Compound & Symmetry & System & Theory & Remark & Result \\
\hline
t-ZrO2 (P42/nmc) co-doped on the anion sublattice with 1.56% N and 1.56% F & - & Zr32O62NF periodic cell, no epitaxial constraint, relaxed lattice & PBEsol & the same calculation in r2SCAN+rVV10 missed its lab check & energy relative to the polar Pca21 phase 30.6 meV per formula unit \\
gas-phase reaction Sn(CH3)4 + CH3SH → Sn(CH3S)(CH3)3 + CH4 & - & - & transition-state theory with Eckart tunneling on CCSD(T)//ωB97X-D3(BJ) & the same calculation in ωB97M-V missed its lab check on rates; its basis overbinds saddles with such heavy atoms, so the barrier is probably too low & log10 of the rate constant in cm³ molecule⁻¹ s⁻¹ (100 °C, high-pressure limit) -36.2; log10 of the rate constant in cm³ molecule⁻¹ s⁻¹ (200 °C, high-pressure limit) -31.6; log10 of the rate constant in cm³ molecule⁻¹ s⁻¹ (300 °C, high-pressure limit) -28.5; log10 of the rate constant in cm³ molecule⁻¹ s⁻¹ (400 °C, high-pressure limit) -26.3 \\
AlH(CH3)2* dissociation to AlH(CH3)* and CH3* on the Al-terminated Al3Ti(110) surface at a precoverage of 15.0 F nm⁻² & - & slab cell with a surface area of 1.4 nm² & harmonic transition-state theory on optB88-vdW//rev-vdW-DF2 & the same calculation in rev-vdW-DF2 missed its lab check on clean surfaces' barriers; the layer has a lower arrangement that the search missed; the barrier may be too high, as the path starts above the reactants' lowest state; the saddle has no imaginary mode on a rigid slab; the surface itself rearranges; the layer rearranges into a higher form than its reference, and a lower one may exist; may include a further rebuilding of the surface; the saddle is mainly another motion than the bond's breaking & log10 of the reaction probability per collision from the gas (300 °C, if the layer doesn't block it) -11.4 \\
(101) surface of α-cristobalite SiO2 with 4.9 Q³ silanols/nm² & - & band of the O-H stretch of OH bonded to Si (one mode per cell) at the reacting site before the step Sn-O-H* + HfCl4 → Sn-O-HfCl3* + HCl (earlier: SnCl4 binds at O-H and loses Cl as HCl, then H2O replaces the grafted group's Cl with OH, releasing HCl (three times)), 1.6 nm² per periodic cell & r2SCAN+rVV10 & - & mean length of the stretching bonds 0.963 Å; Cartesian force constant between the bond's two atoms (along the bond) 49.5 eV/Å² \\
OH⁻-mediated Ge–Si bond scission in the SiGe model cluster Ge(SiH3)(OH)F-SiH3 in water & - & 3 additional explicit water molecules, 1 M etchant, associative mechanism & ωB97M-V/SMD//B3LYP-D4 & this method missed its lab check; ωB97M-V's barriers for Ge and SiGe are far above those from measured etch rates & Gibbs energy barrier at 25 °C (largest rise from the reactants or any minimum reached first) 88.7 kJ/mol; log10 of the Eyring rate per bond in s⁻¹ (25 °C, 1 mol/L of etchant) -2.7; log10 of the second-order Eyring rate constant per bond in L mol⁻¹ s⁻¹ (25 °C, dilute limit) 0.2 \\
Si2N2O (disilicon dinitride oxide) & Cmc21 & boron atom occupying a silicon lattice site, overall spin moment 2 μB when the defect charge is +1, 1 μB when it is 0 & DD-r2SCAN & such values missed their lab check & relaxation energy (charge +1, from the geometry of charge 0) 1.09 eV; Huang Rhys factor (charge +1, from the geometry of charge 0) 14; effective phonon energy (charge +1, along the +1/0 configuration coordinate) 71 meV; relaxation energy (charge 0, from the geometry of charge +1) 1.19 eV; Huang Rhys factor (charge 0, from the geometry of charge +1) 14; effective phonon energy (charge 0, along the +1/0 configuration coordinate) 80 meV \\
amorphous phase of In-Ga-Zn-O with 3:2:1 cation stoichiometry & - & O atom (bonded to 1 In, 2 Ga and 1 Zn; 2.81 Å from the defect) at interstitial H (charge -1; as H on metal; nearest metals In at 1.8 Å, Zn at 2.1 Å, Ga at 2.7 Å, Zn at 3.1 Å and Ga at 3.5 Å) & HSE06 on r2SCAN geometries & such values missed their lab check; a learned potential made the glass; usually not the lowest form at this charge & quadrupole coupling C_Q of ¹⁷O -3.04 MHz \\
missing O atom with H added, near the boundary of amorphous HfO2 on amorphous Al2O3 & - & at a depth of 5.5 Å in amorphous HfO2 from interface 1 & HISS & one site in one model; a metastable level in HSE06; the passivant doesn't stay bonded at the defect; includes a wider rearrangement of the stack; an unsure charge correction; its depth differs with its charge; the same calculation in HSE06 missed its lab check & transition level above valence band of amorphous HfO2 (+3/+2) 4.97 eV \\
cadmium-doped AlSb (F-43m) with a dopant concentration of 2.7×10²⁰ atoms/cm³ (1.56% of the aluminum replaced) & - & periodically repeated neutral impurity, at the pure host's r2SCAN+rVV10 lattice constants, SOC not included & r²SCAN & not checked against measurements & Fermi level below the valence band edge (undoped host with as many holes in jellium) 0.110 eV \\
rutile GeO2 (P42/mnm) doped with H on 1.04% of the O sites (7.5×10²⁰ cm⁻³) & - & periodically repeated neutral dopants, lattice constants fixed at the undoped r2SCAN values, no SOC & TASK on r2SCAN geometries & the same calculation in HSE06 missed its lab check & computed change in the band gap on doping (between the host-like band edges) 0.112 eV \\
monolayer MoS2, after adsorbing 5.7 H per nm² & - & 1.40 nm² cell & r2SCAN+rVV10 & a rebuilt layer, which a real surface needn't reach; from a provisional projection; its electronic state is in doubt & mean ICOHP of the intact back bonds to Mo after the modification (surface S bonded to 1 H of the added atoms) -2.62 eV \\
cubic Sc2O3 & Ia-3 & Al on Sc's site next to Zr on Sc's site, in its lowest form at each charge & r²SCAN & not checked against measurements & relaxation volume (charge +1, Fermi level at the valence band top) -6.5 Å³; relaxation volume (charge +1, Fermi level at the conduction band bottom) -5.2 Å³; slope of the formation energy with tensile biaxial strain in the (001) plane (charge +1, Fermi level at the valence band top, minimum over orientations) 79 meV/%; slope of the formation energy with tensile biaxial strain in the (001) plane (charge +1, Fermi level at the valence band top, maximum over orientations) 83 meV/%; slope of the formation energy with tensile strain under uniaxial stress along [110] (charge +1, Fermi level at the valence band top, minimum over orientations) 24 meV/%; slope of the formation energy with tensile strain under uniaxial stress along [110] (charge +1, Fermi level at the valence band top, maximum over orientations) 37 meV/% \\